Calculated properties

- Nb2Se8WZr (space group No. 25), keeping the VNb2WSe8 lattice: LDA average DOS within approximately ±0.4 eV of the Fermi level 0.590 states/eV per atom
- AsGa2P2Sb (space group No. 25): AM05 average DOS within approximately ±0.4 eV of the Fermi level 0.402 states/eV per atom
- HfNb2Ni4Si8Ta (space group No. 107), AFM stacking of FM (101) layers: r2SCAN average DOS within approximately ±0.4 eV of the Fermi level 0.544 states/eV per atom, largest single-site spin moment (m_max) 0.147 μB
- CGe5PbSi4Sn (space group No. 146): optB86b-vdW average DOS within approximately ±0.4 eV of the Fermi level 0.220 states/eV per atom
- AgP2S6W (space group No. 13): rev-vdW-DF2 average DOS within approximately ±0.4 eV of the Fermi level 0.162 states/eV per atom
- Al12NiPt (space group No. 2): r2SCAN+rVV10 average DOS within approximately ±0.4 eV of the Fermi level 0.339 states/eV per atom
- AlInZr4 (space group No. 59): PBEsol average DOS within approximately ±0.4 eV of the Fermi level 0.956 states/eV per atom, relative energy vs. P-6m2 ordering -4.857 meV/atom
- CdSn3Zn2O6 (space group Cmm2): SG4 average DOS within approximately ±0.4 eV of the Fermi level 0.148 states/eV per atom
- S2Se2SnTi (space group No. 164), keeping the TiPtS2Se2 lattice: vdW-DF-cx average DOS within approximately ±0.4 eV of the Fermi level 0.259 states/eV per atom
- BFe2Ni (space group No. 82), +3% [100] uniaxial strain: PBEsol average DOS within approximately ±0.4 eV of the Fermi level 0.922 states/eV per atom, degree of spin polarisation around E_F -17.96 %, largest single-site spin moment (m_max) 1.895 μB, total energy per atom referenced to zero strain 2.430 meV/atom, tension-positive uniaxial stress 3.173 GPa
- CCoSc (space group No. 131), AFM stacking of FM (100) layers: WC average DOS within approximately ±0.4 eV of the Fermi level 0.644 states/eV per atom
- Zr2FeIr (space group P4/mmm), spins up-up-down: r2SCAN average DOS within approximately ±0.4 eV of the Fermi level 0.739 states/eV per atom, degree of spin polarisation around E_F -6.68 %, largest single-site spin moment (m_max) 2.271 μB